orthorhombic In4Al3As4Sb3 [Imm2], neutral vacant As site (site 4 of 4), relative to the pure elements, supercell of 28 atoms by r2SCAN → defect formation energy 2.98 eV
rhombohedral BaSn4Sb2 [R-3m], neutral vacant Sn site (10-fold site), relative to the pure elements, supercell of 28 atoms by r2SCAN (remark: doubtful) → defect formation energy -0.44 eV
monoclinic PdNb2S2Se4 [C2/m], neutral O at an interstitial site, relative to the pure elements, supercell of 27 atoms by r2SCAN (remark: doubtful: it includes the strain energy of another functional's geometry) → defect formation energy -0.31 eV
trigonal Al3N2As [P3m1], neutral Li at an interstitial site, relative to the pure elements, supercell of 36 atoms by mBEEF (remark: doubtful: it includes the strain energy of another functional's geometry) → defect formation energy 0.17 eV
YNiB4 [I4/mmm], neutral Ni vacancy, 24-atom cell, from the pure elements by LDA (remark: doubtful: it includes the strain energy of another functional's geometry) → defect formation energy 3.09 eV
tetragonal SrAg4 [I4/mmm], neutral vacant Ag site (8-fold site), 25-atom simulation cell, Ag-rich chemical potentials by PBEsol → defect formation energy 0.46 eV
tetragonal SrCa2LaRu [P4/mmm], neutral vacant La site, relative to the pure elements, supercell of 30 atoms by r2SCAN → defect formation energy 2.29 eV
monoclinic SrAg8Ga4 [C2/m], neutral vacant Ga site, relative to the pure elements, supercell of 26 atoms by MS1 (remark: doubtful: it includes the strain energy of another functional's geometry) → defect formation energy 1.05 eV
spinel cadmium indate [Fd-3m], neutral Zn at an interstitial site, relative to the pure elements, supercell of 28 atoms by HSE06 (remark: doubtful: it includes the strain energy of another functional's geometry) → defect formation energy 3.45 eV
hexagonal Hf6PtIn2 [P-62m], neutral vacant Hf site (13-fold site), relative to the pure elements, supercell of 27 atoms by PET-MAD-S 1.6 (machine-learned potential) → defect formation energy 2.07 eV
In4Ga2AlP7 [R3m], neutral In vacancy (site 4 of 4), 42-atom cell, from the pure elements by OFR2 (remark: doubtful: it includes the strain energy of another functional's geometry) → defect formation energy 4.07 eV
Y10In3Te3 [P-62m], neutral In vacancy, 32-atom cell, from the pure elements by PET-OMat-S (machine-learned potential) → defect formation energy 2.34 eV